Calculated properties

formula, system, functional, remark, result
amorphous form of InGaZnO₄, "O atom (bonded to 1 In, 1 Ga and 1 Zn; 2.70 Å from the defect) at interstitial H (charge -1; as H on metal; nearest metals Zn at 1.6 Å, In at 1.9 Å, Zn at 2.6 Å, Ga at 3.0 Å and In at 3.3 Å)", LAK on r2SCAN geometries, such values missed their lab check; a learned potential made the glass; usually not the lowest form at this charge, electric quadrupole coupling constant C_Q of the O-17 nucleus 3.80 MHz
"methylated amorphous SiO2 (a model of SiOCH), with 2.8 Si-CH3 and 1.4 OH per nm²", "reaction O-H* + Ru(cymene)(chd) → O-Ru(cymene)(chd·H)* (Ru(cymene)(chd) = (1,3-cyclohexadiene)(p-cymene)ruthenium) at a full inhibitor layer of bis(dimethylamino)dimethylsilane (bound by SiMe2(NMe2)2 + H* → SiC4H12N* + C2H7N; 0.7 per nm²), 1.45 nm² cell", rev-vdW-DF2//r2SCAN+rVV10, "not checked against measurements; from a constrained structure, not a true saddle; one patch of a glass that a learned potential made; the slab may have a lower form", "transition-state energy referenced to the reactants at infinite separation 1.14 eV; Ea from the adsorbed state 1.91 eV; TS energy on the inhibited surface relative to that on the uninhibited surface, each at its best site 1.02 eV"